Calculated properties

Formula, Space group, Method, Formation energy [eV/atom]
TiNbAs2, P21/m, r2SCAN meta-GGA, -0.86
ZrPdF8, P2_1/c, r2SCAN+rVV10, -2.66
Cu3Pd(P2O7)2, P-1, r2SCAN+rVV10, -1.80
Sc2Ni2O5, P-1, r2SCAN+U, -2.69
Sn3NiCo3Zr3, P3m1, r2SCAN meta-GGA, -0.51
Sn4Mn8Nb3Ta, Pm-3m, DFT (PBEsol), -0.04
Ti8VMo3Al4, Pmm2, r2SCAN meta-GGA, -0.35
In5Si2, P4/mmm, r2SCAN meta-GGA, 0.20
V3Re4Mn, Im-3m, r2SCAN meta-GGA, -0.30
MnPdGe, Pnma, r2SCAN meta-GGA, -0.38
Pt3PdMn4, I4/mmm, BEEF-vdW, -0.52
Sr2Mg3O5, C2/m, r2SCAN meta-GGA, -2.85